| Compound | Symmetry | System | Theory | Remark | Result |
|---|---|---|---|---|---|
| V_O near the HfO2/Ge(001) interface | - | in amorphous HfO2, 0.4 Å from interface 1, where the upper (001) face of Ge meets HfO2 | HISS | one site in one model; a metastable level in HSE06; includes a wider rearrangement of the stack; the same calculation in HSE06 missed its lab check | thermodynamic transition level ε(-1/-2) relative to the Ge valence band maximum 0.86 eV |
| PtAl2 | Fm-3m | CaF2-type, under pure shear stress on (001) along [110] | DFT (r2SCAN) | past the first instability in r2SCAN | separation of the neighboring aluminum atoms pulled apart most when sheared to 31.5% strain 3.498 Å; separation of the neighboring aluminum atoms pulled apart most when sheared to 35% strain 3.540 Å; separation of the neighboring aluminum atoms pulled apart most when sheared to 38.5% strain 3.582 Å; separation of the neighboring aluminum atoms pulled apart most when sheared to 42% strain 3.607 Å; separation of the neighboring aluminum atoms pulled apart most when sheared to 42.9% strain 3.624 Å |
| gaseous CClBrI2 | - | name: bromochlorodiiodomethane | binary-encounter-Bethe (BEB) theory on Hartree-Fock orbitals with an ωB97M-V threshold | this method missed its lab check | maximum total EI cross section 18.5 Å² |
| amorphous phase of In-Ga-Zn-O with 1:3:2 cation stoichiometry | - | O atom (of a hydroxyl; neighbours Zn at 2.00 Å (which has 4 O), Ga at 2.14 Å (5 O), In at 2.46 Å (6 O); H at 0.970 Å; 0.97 Å from the defect) at interstitial H (charge -1; as a hydroxyl; nearest metals Zn at 2.7 Å, Ga at 2.7 Å, Ga at 2.9 Å, In at 2.9 Å and Ga at 3.2 Å) | r2SCAN ΔSCF | a learned potential made the glass; metals trap two of the electrons, and in HSE06 such forms are almost never as stable as charge +1; without the cell's charged background, about 0.2 eV higher per unit of positive charge | O 1s core-level shift (CLS) from the mean O binding energy in the pristine film 0.92 eV |
| gas-phase insertion pathway from SiH(CH3)3 + SiCl2 to CH3Si(CH3)2SiHCl2 | - | - | transition-state theory with Eckart tunneling on CCSD(T)//ωB97X-D3(BJ) | the same calculation in ωB97M-V missed its lab check on rates; may be far slower at low pressure | log₁₀ of the rate coefficient in cm³ molecule⁻¹ s⁻¹ at 100 °C in the high-pressure limit -22.3; log₁₀ of the rate coefficient in cm³ molecule⁻¹ s⁻¹ at 200 °C in the high-pressure limit -20.7; log₁₀ of the rate coefficient in cm³ molecule⁻¹ s⁻¹ at 300 °C in the high-pressure limit -19.6; log₁₀ of the rate coefficient in cm³ molecule⁻¹ s⁻¹ at 400 °C in the high-pressure limit -18.8 |
| a shorted capacitor of tetragonal (P4mm) PbTiO3 (001) between Al(001) electrodes | - | 16 cation planes thick, ending in TiO2 below and PbO above, fcc Al strained to fit the film, abrupt single-domain model, polarized toward the top interface, planes counted from the interface that the polarization points away from | r2SCAN+rVV10 | not checked against measurements | out-of-plane polar displacement of cations relative to anions in cation layer 1 0.46 Å; out-of-plane polar displacement of cations relative to anions in cation layer 2 0.56 Å; out-of-plane polar displacement of cations relative to anions in cation layer 3 0.39 Å; out-of-plane polar displacement of cations relative to anions in cation layer 4 0.54 Å; out-of-plane polar displacement of cations relative to anions in cation layer 5 0.37 Å; out-of-plane polar displacement of cations relative to anions in cation layer 6 0.53 Å |
| polar orthorhombic (Pca21) ZrO2 | - | (011) film at +2% biaxial strain, uniform polarization reversal with the polar and spacer layers swapping roles | DFT-LDA | not checked against measurements | ferroelectric switching barrier 46.1 meV per formula unit; half the switched polarization along c 51.9 μC/cm2 |
| amorphous In-Zn oxide (In:Zn = 1:1) | - | Zn atom (bonded to 5 O; to 4 O without the defect; 3.86 Å from the defect) at an O vacancy (charge +2; the missing O was bonded to 4 In; nearest metals In at 2.3 Å, In at 2.5 Å, In at 2.7 Å, In at 2.8 Å and Zn at 3.1 Å) | HSE06 on r2SCAN geometries | such values missed their lab check; a learned potential made the glass; includes a lasting rearrangement of the glass | ⁶⁷Zn quadrupolar coupling constant C_Q -21.8 MHz |
| the reaction CH3OH* → CH2OH* + H* on Ir(111) precovered with 1.9 hfac per nm² | - | 1.61 nm² cell, hfac: hexafluoroacetylacetonate | RPBE//rev-vdW-DF2 | - | reverse barrier height, Eb,rev, from products at infinite separation on the surface 0.84 eV |
| anatase TiO2:Ta (I41/amd) with Ta_Ti on 3.12% of Ti sites, 9.1×10²⁰ cm⁻³ | - | neutral dopants in a periodic supercell, undoped r2SCAN lattice parameters, without SOC | LAK on r2SCAN geometries | not checked against measurements | number of free electrons per dopant atom 1 |
| a-Al2O3 (7.2 OH/nm²) | - | C atom (in C16H41N4Ta; bonded to 3 H and C; one of 9 alike) of reacted Ta(NtBu)(NEt2)3 (turned into C16H41N4Ta (with H2 from the slab, on O)), surface concentration Γ = 0.45 nm⁻² | PBEsol ΔSCF on r2SCAN+rVV10 geometries | its lab check passed, but had no case like this; one small patch, and a learned potential made the glass; the surface is metastable, as it has a lower form; other products may be lower | C 1s binding energy (referenced to the vacuum level of the adsorbate-free surface, calibrated to one measured line) 289.76 eV |
| amorphous phase of In-Ga-Zn-O with 1:2:1 cation stoichiometry | - | Ga atom (bonded to 4 O at 1.82 to 1.93 Å) (the lower in coupling of 2 such), quenched structure 7, no defects | HSE06 on r2SCAN geometries | such values missed their lab check; a learned potential made the glass | quadrupole interaction constant C_Q of the ⁷¹Ga nucleus -11.4 MHz |
| α-cristobalite SiO2(101) with 4.9 single silanols per nm² | - | C atom (in C5H7CuO2; bonded to H and 2 C) of the adsorbed product of the step O-H* + Cu(acac)2 → O-Cu(acac)* + Hacac, coverage 0.61 per nm² | PBEsol ΔSCF on r2SCAN+rVV10 geometries | its lab check passed, but had no case like this; the product may have lower forms | C 1s binding energy (referenced to the vacuum level of the adsorbate-free surface, calibrated to one measured line) 290.27 eV |
| gas-phase ion-pair formation e⁻ + MnCp(CO)(PH3) → Mn(CO)(PH3)⁺ + Cp⁻ + e⁻ | - | - | ωB97M-V//ωB97X-D3(BJ) | not checked against measurements; a ground state's spin is unsure | thermodynamic threshold energy at 0 K 7.34 eV |
| gas-phase dissociation Co(NH2)(cod) → Co(cod) + NH2 | - | cod: 1,5-cyclooctadiene | r2SCAN-D4//ωB97X-D3(BJ) | not checked against measurements | ΔE_diss(0 K) 3.05 eV |
| Al(N(CH3)2)2(MeCp) adsorbed on Al-terminated D023-ZrAl3(110) | - | - | rev-vdW-DF2 | - | d_C–N of the adsorbed species 1.48 Å |